Simulation summary

crystal, symmetry, method, net magnetic moment μ [μB per atom]
orthorhombic gadolinium chromite (GdCrO3), "Imma, orthorhombic", r2SCAN+U, 0.00
tetragonal Li2CoAl2, "I4/mmm, tetragonal", GGA-PBE, 0.00